{"formula": "HfI4 on an otherwise clean Ru(0001) surface", "case": "not dissociated, surface concentration 0.99E14 cm-2", "xc": "vdW-DF2", "remark": "partly dissociated, with a bond stretched by over 18%", "length of the shortest adsorbate-to-surface Hf-Ru bond [Å]": 2.53}